{"formula": "interface between VSi2 and Si(001), with W segregation", "xc": "r²SCAN with HSE06 band edges", "remark": "this method failed its lab check", "n-SBH [eV]": 0.72, "p-SBH [eV]": 0.40}